Calculated properties

Task: estimate the r²SCAN + T-matrix and Boltzmann transport result for Cl_{As} in cubic BAs [#216] (neutral, 2 unpaired electrons) (remark: this method missed its lab check; leaves out scattering by the defect's spin or reorientation).
Answer: lattice thermal conductivity at 300 K (1e17 defects/cm³) 1420 W/(m K), lattice thermal conductivity at 300 K (1e18 defects/cm³) 1190 W/(m K), lattice thermal conductivity at 300 K (1e19 defects/cm³) 512 W/(m K), lattice thermal conductivity at 300 K (1e20 defects/cm³) 133 W/(m K) and lattice thermal conductivity at 300 K (1e21 defects/cm³) 43.6 W/(m K)

Q: What does CCSD(T)//ωB97X-D3(BJ) give for the gas-phase electron–AlHF2 collision process yielding the AlF2⁺ fragment ion, a neutral H atom and 2 free electrons (remark: not checked against measurements)?
A: The thermochemical threshold energy at 0 K is 12.30 eV.

Task: estimate the transition-state theory on rev-vdW-DF2//r²SCAN+rVV10 result for the reaction O-H* + Hf(MeCp)2Me(OMe) → O-Hf(MeCp)2(OMe)* + CH4 (Hf(MeCp)2Me(OMe) = methoxo(methyl)bis(methylcyclopentadienyl)hafnium) on amorphous WO3 with an OH density of 4.1 nm⁻², as a model of native W oxide (1.46 nm² cell, gas at 10 Pa) (remark: this method missed its lab check on sticking probabilities; an approximate top, which may be no true saddle; one patch of a glass that a learned potential made).
Answer: log10 of the net rate per site in s⁻¹, ignoring competing reactions (150 °C) 4.1, log10 of the net rate per site in s⁻¹, ignoring competing reactions (250 °C) 3.9, log10 of the net rate per site in s⁻¹, ignoring competing reactions (350 °C) 3.4 and log10 of the net rate per site in s⁻¹, ignoring competing reactions (450 °C) 2.7

Task: estimate the r²SCAN-D4//ωB97X-D3(BJ) result for the gas-phase dissociation Co(CO)2(NO)(NH3) → Co(CO)2(NO) + NH3 (remark: not checked against measurements).
Answer: bond dissociation energy at 0 K 1.11 eV